{"compound": "Rb2IBr3", "space_group": "P42/nmc", "method": "r2SCAN+rVV10 shifted to the HSE06 gap", "refractive index at 589 nm (E ⊥ c)": 1.65, "index of refraction for c-polarized light (589 nm)": 5.67}
{"compound": "AlSnIrO₆", "space_group": "P-31c, No. 163", "method": "r2SCAN shifted to the HSE06 gap", "real refractive index (589 nm)": 0.35}
{"compound": "YMg2Ti3S8", "space_group": "R-3m", "method": "r2SCAN shifted to the HSE06 gap", "real refractive index (589 nm)": 2.14}
{"compound": "NaFe2Br8", "space_group": "P-1", "method": "r2SCAN+U+rVV10 shifted to the HSE06 gap", "refractive index (589 nm, 17° from c)": 1.89, "index of refraction at 18° to the b-axis for a wavelength of 589 nm": 1.96, "n(589 nm) nearly ⊥ bc": 2.26}
{"compound": "RbFe₂PdCl₈", "space_group": "C2/m, No. 12", "method": "r2SCAN+U+rVV10 shifted to the HSE06 gap", "real refractive index (589 nm)": 1.48}
{"compound": "C6H8N4O2", "space_group": "P21/c", "method": "r2SCAN+rVV10 shifted to the HSE06 gap", "real refractive index (589 nm)": 2.18}
{"compound": "Ba₂YbCmO₆", "space_group": "Fm-3m, No. 225", "method": "r2SCAN shifted to the HSE06 gap", "real refractive index (589 nm)": 1.15}
{"compound": "AgCuBr₄", "space_group": "C2/c, No. 15", "method": "r2SCAN+rVV10 shifted to the HSE06 gap", "real refractive index (589 nm)": 1.41}
{"compound": "Na₂Tl₂Se₃", "space_group": "C2/m, No. 12", "method": "r2SCAN+rVV10 shifted to the HSE06 gap", "real refractive index (589 nm)": 2.10}
{"compound": "C₂₀H₁₈Br₄Cl₂I₂N₂O₂", "space_group": "P-1, No. 2", "method": "r2SCAN+rVV10 shifted to the HSE06 gap", "real refractive index (589 nm)": 1.41}
{"compound": "Y₂CoFeO₆", "space_group": "C2/m, No. 12", "method": "r2SCAN+U shifted to the HSE06 gap", "principal refractive index at 589 nm approximately along b*": 2.37, "n(589 nm) nearly ⊥ bc": 2.39, "refractive index (589 nm, 6° from c)": 2.43}
{"compound": "C₁₇H₈F₃N₅", "space_group": "P-1, No. 2", "method": "r2SCAN+rVV10 shifted to the HSE06 gap", "real refractive index (589 nm)": 1.26}
{"compound": "Cs₂N₂Br", "space_group": "C2/m, No. 12", "method": "r2SCAN+rVV10 shifted to the HSE06 gap", "real refractive index (589 nm)": 0.65}
{"compound": "SrMnN₂", "space_group": "P2₁/c, No. 14", "method": "r2SCAN shifted to the HSE06 gap", "real refractive index (589 nm)": 2.61}
{"compound": "FrAuBr3", "space_group": "I4/mmm", "method": "r2SCAN+rVV10 shifted to the HSE06 gap", "real refractive index (589 nm)": 1.63}
{"compound": "K6Br5", "space_group": "C2/m", "method": "r2SCAN+rVV10 shifted to the HSE06 gap", "refractive index at 589 nm for light polarized along a": 1.38, "refractive index n for 589 nm light polarised normal to (001)": 1.69, "refractive index at 589 nm for light polarized along b": 1.80}
{"compound": "CdRhTeO6", "space_group": "P-31c", "method": "r2SCAN shifted to the HSE06 gap", "real refractive index (589 nm)": 1.68}
{"compound": "Ti₃PoCl₇", "space_group": "P3m1, No. 156", "method": "r2SCAN+U+rVV10 shifted to the HSE06 gap", "refractive index at 589 nm (E ⊥ c)": 2.61, "index of refraction for c-polarized light (589 nm)": 2.21}
{"compound": "SbP₂O₇", "space_group": "P2₁, No. 4", "method": "r2SCAN shifted to the HSE06 gap", "real refractive index (589 nm)": 0.52}
{"compound": "Au₂Sb₃Xe₂F₁₉", "space_group": "P-1, No. 2", "method": "r2SCAN+rVV10 shifted to the HSE06 gap", "real refractive index (589 nm)": 1.14}
{"compound": "BaPr2FeS5", "space_group": "I4/mcm", "method": "r2SCAN shifted to the HSE06 gap", "refractive index at 589 nm (E ⊥ c)": 2.35, "index of refraction for c-polarized light (589 nm)": 3.29}
{"compound": "Ra₂CaPuO₆", "space_group": "C2/m, No. 12", "method": "r2SCAN shifted to the HSE06 gap", "refractive index n for 589 nm light polarised normal to (001)": 2.03, "refractive index at 589 nm for light polarized along b": 2.07, "refractive index at 589 nm for light polarized along a": 2.07}
{"compound": "SrYMnS₄", "space_group": "P-1, No. 2", "method": "r2SCAN shifted to the HSE06 gap", "refractive index (589 nm, 15° from c)": 2.29, "index of refraction at 31° to the b-axis for a wavelength of 589 nm": 2.67, "n(589 nm) nearly ⊥ bc": 2.99}
{"compound": "Rb₂PdI₂Br₄", "space_group": "I4/mmm, No. 139", "method": "r2SCAN+rVV10 shifted to the HSE06 gap", "real refractive index (589 nm)": 2.27}